First-principles data

Compound; Symmetry; System; Theory; Calculated band gap E_g [eV]; lab value
zincblende CdSe(110) surface; -; film 8.6 angstroms in thickness; PBE0@PBE; 2.90; bulk CdSe (sphalerite, F-43m): band gap 1.7 eV (300 K, direct)
HfSi2N4; Pm, No. 6; -; LDA; 2.38; -
InGaP2(11-20) surface; R-3m, No. 166; film 5.7 angstroms in thickness; PBE; 0.00; bulk InGaP2 (phase not stated): band gap 1.8 eV
NbWCN(010) surface; Cm, No. 8; film 5.8 angstroms in thickness; LDA; 0.00; -